| compound | case | method | remark | O 1s XPS binding energy shift (initial-state approximation) referenced to the mean of all O sites in the defect-free film [eV] | initial-state O 1s core-level binding energy shift relative to the same atom in the defect-free structure [eV] |
|---|---|---|---|---|---|
| InGaZnO4 in the amorphous phase | O atom (bonded to 2 Ga and 2 Zn; 3.98 Å from the defect) at interstitial H (charge -1; as a hydroxyl; nearest metals Zn at 2.1 Å, Ga at 2.4 Å, In at 2.5 Å, Zn at 2.6 Å and Zn at 2.7 Å) | r²SCAN | not checked against measurements; a learned potential made the glass; metals trap two of the electrons, and in HSE06 such forms are almost never as stable as charge +1; includes a lasting rearrangement of the glass; without the cell's charged background, about 0.2 eV higher per unit of positive charge; with the core hole its sign may differ | 0.97 | 0.27 |